First-principles data

pyrite iridium oxide, -1.5% (001) biaxial strain / DFT-PBEsol / density of states within about 0.4 eV of the Fermi energy: 0.608 states/eV per atom / energy relative to the unstrained structure: 7.119 meV per atom / average in-plane normal stress (+ tensile, − compressive): -7.635 GPa
monoclinic Cu₂HgSnSeTe₃ (Cm) / N12 / theoretical bandgap: 0.00 eV
tetragonal Fe₄Pd₃Ni (I4/mmm), +0.8% (001) biaxial strain / DFT-r2SCAN / magnetic moment per atom: 1.74 μB/atom
cubic double perovskite Ba₂UZnO₆, +1.5% (001) biaxial strain / DFT-r2SCAN / volumetric mass density: 7.455 g/cm3 / average distance from each atom to its closest neighbor: 2.252 Å / shortest center-to-vertex distance in the Zn coordination polyhedron: 2.054 Å / distance from Zn to its farthest first-shell neighbor: 2.176 Å / strain perpendicular to the (001) plane: -1.588 %
monoclinic SnCd₅SeTe₅ (Pm) / DFT-PBEsol (remark: doubtful: the gap is so narrow that the bands may be crossed or inverted) / theoretical bandgap: 0.05 eV
monoclinic Ga₆As₃P₂Sb (Cm), +3% uniaxial deformation along [001] / DFT-r2SCAN / distance from As to its farthest first-shell neighbor: 2.617 Å / mean transverse normal strain: -0.609 %
WNbSi4C6 (P3m1) / vdW-DF2 / density of states within about 0.4 eV of the Fermi energy: 0.334 states/eV per atom
tetragonal Pt₄CoCuAl₆ (I4/mmm), +0.5% (001) biaxial strain / DFT-r2SCAN / theoretical bandgap: 0.00 eV